Computed values

Formula; Case; Functional; Remark; Result
reactant complex for WCl₅ + Si(OH)₂(OSiH₃)₂ → W(OSi(OH)(OSiH₃)₂)Cl₄ + HCl in the gas phase; "doublet; second reactant: a molecular model of a geminal silanol; surface modeled: silica"; PW6B95-D3(BJ)//ωB97X-D3(BJ); "not checked against measurements; strong spin-orbit coupling is left out"; enthalpy relative to the separated reactants at 298 K -89.0 kJ/mol
amorphous gallium-zinc oxide (1:5 Ga:Zn); "O atom (bonded to 2 Ga and 1 Zn; 2.74 Å from the defect) at interstitial H (charge +1; as a hydroxyl; nearest metals Zn at 2.4 Å, Zn at 2.5 Å, Zn at 2.5 Å, Zn at 2.6 Å and Zn at 2.6 Å)"; DFT (r2SCAN); "not checked against measurements; a learned potential made the glass; without the cell's charged background, about 0.2 eV higher per unit of positive charge; with the core hole its sign may differ"; "initial-state chemical shift of the O 1s binding energy from its mean in the defect-free film 0.31 eV; change in the atom's initial-state O 1s binding energy on introducing the defect 0.12 eV"
amorphous indium gallium zinc oxide with an atomic ratio of In:Ga:Zn = 1:1:2; "O atom (bonded to 1 In and 2 Zn; 2.42 Å from the defect) at an O vacancy holding one H (charge -1; as H on metal; the missing O was bonded to 2 In and 2 Zn; nearest metals Zn at 1.6 Å, In at 1.9 Å, Zn at 2.3 Å, In at 2.8 Å and Zn at 3.5 Å)"; DFT (r2SCAN); "such values missed their lab check; a learned potential made the glass; metals trap two of the electrons, and in HSE06 such forms are almost never as stable as charge +1"; "¹⁷O NMR quadrupolar coupling parameter C_Q 3.89 MHz; asymmetry parameter η of the electric field gradient tensor 0.13"
Sc-doped wurtzite GaN with Sc on 8.33% of cation sites; film orientation (0001), +3% biaxial strain, single quasi-random Ga₄₄Sc₄N₄₈ supercell, mono-domain; DFT (LDA); not checked against measurements; "elastic stiffness constant C11 295 GPa; elastic stiffness constant C12 100 GPa; elastic stiffness constant C13 97 GPa; elastic stiffness constant C33 294 GPa; elastic stiffness constant C44 95 GPa"
clean GaAs(111)A-(2×2) surface; "reaction In(CH3)3(g) → In(CH3)2* + CH3* (dissociative adsorption; In(CH3)2 goes to the As atom and CH3 to the Ga atom) at two bonded surface atoms (bare Ga and bare As), surface supercell of 1.66 nm²"; r2SCAN+rVV10; "this method missed its lab check on barriers; no saddle was found; the barrier from the intact adsorbed state is unknown"; E_act, measured from the start of the reaction coordinate 0.00 eV
Al/Co-terminated CoAl(110) with adsorbed CH₂C; -; r2SCAN+rVV10//rev-vdW-DF2; "the same calculation in rev-vdW-DF2 missed its lab check; the slab's lower magnetic state isn't used"; E_f (vs. CH₄(g), H₂(g)) 1.79 eV
reaction Ru(C2H5)Cp(CO)2* → RuCp(CO)2* + C2H5* on Ru(0001) precovered with 10.1 O per nm²; A = 1.59 nm²; harmonic transition-state theory on r2SCAN+rVV10//rev-vdW-DF2; "the same calculation in rev-vdW-DF2 missed its lab check on clean surfaces' barriers; any barrier to entering the layer is left out; may be too fast, as any rise to the separated fragments isn't counted"; base-10 logarithm of the reaction probability per incident gas molecule at 300 °C, if not blocked by the layer -1.1
aqueous conversion of [Mn(C3H4N2)(H2O)5]²⁺ (octahedral, sextet, ligand bound by 1 ring N, protonated at ring N) to [Mn(C3H4N2)(H2O)6]²⁺ (pentagonal bipyramidal, sextet, ligand bound by 1 ring N, protonated at ring N); "balanced by liquid water; ligand, in any protonation state: pyrazole"; r2SCAN-D4/SMD//B3LYP-D4 with no outer waters; not checked against measurements; standard free energy change ΔG° at 25 °C 22.3 kJ/mol